Simulation summary

| Crystal | Space group | System | Method | Remark | Result |
|---|---|---|---|---|---|
| intermetallic AuSnBi | I4mm, No. 107 | same cell size and shape as AgSnBi | rev-vdW-DF2 | doubtful | DOS within ~0.2 eV of EF 0.465 states/eV per atom; mean Fermi speed 7.993 10⁵ m/s |
| intermetallic Ti2FeGa | F-43m, No. 216 | same cell size and shape as Mn2FeGa | AM05 | - | DOS within ~0.2 eV of EF 1.302 states/eV per atom; mean Fermi speed 1.898 10⁵ m/s; spin polarization ratio near the Fermi energy 5.88 %; maximum local spin moment 0.069 Bohr magnetons |
| PtAuSb2 (platinum gold antimonide) | P-3m1, No. 164 | - | MS2 | - | DOS within ~0.2 eV of EF 0.422 states/eV per atom; mean Fermi speed 6.888 10⁵ m/s |
| Na2LiNiH6 | Fm-3m | - | r2SCAN+rVV10 | - | DOS within ~0.2 eV of EF 0.242 states/eV per atom |